We ran rev-vdW-DF2 on MoCl on Si-precovered Mo(321) (16.2 Si/nm²) (in-plane cell area 1.11 nm²) (remark: this method missed its lab check on clean surfaces; an adsorbed state may be short-lived) and found that its change in E<sub>ads</sub> with respect to the pristine surface (positive = less strongly bound) is 0.59 eV.
We ran r2SCAN+rVV10//rev-vdW-DF2 on atomic H adsorbed on Ru(0001) precovered with 2.5 (EtCp) per nm² (1.59 nm² cell) (remark: the same calculation in rev-vdW-DF2 missed its lab check on clean surfaces; the clean surface's cell may differ in width) and found that its change in E<sub>ads</sub> with respect to the pristine surface (positive = less strongly bound) is 0.08 eV.